Calculated properties

Within r²SCAN, tetragonal Bi4TlF13 in I-4 is found to have an avg. Bader vol. (Tl) of 27.4 Å3, an avg. Bader vol. (Bi) of 16.7 Å3 and an avg. Bader vol. (F) of 13.4 Å3.
triclinic PbAsF7 in P-1 was studied in r²SCAN+rVV10, where its avg. Bader vol. (Pb) equals 20.7 Å3, its avg. Bader vol. (As) equals 5.0 Å3 and its avg. Bader vol. (F) equals 12.6 Å3.